formula, space group, case, method, remark, defect formation energy [eV]
HgZn7S4Te4, P3m1, "neutral S vacancy (site 4 of 4), supercell size: 48 atoms, reference: pure elements", DFT-HSE06, doubtful: it includes the strain energy of another functional's geometry, 3.76
Cd5Zn2STe6, P1, "neutral S-on-Te antisite defect (site 1 of 6), supercell size: 28 atoms, reference: pure elements", DFT-PBEsol, -, -0.47